Calculations on Cl-for-Rh substitution at the Σ5 (310)[001] symmetric tilt grain boundary in RhAl of CsCl type (segregation site: most open Rh, boundary area per solute atom = 0.84 nm²) with r2SCAN (remark: not checked against measurements; the solute relaxes over 1 Å off that site) yield an E_seg vs. substitutional solute in bulk RhAl (E_seg < 0: segregation favored) of -1.96 eV.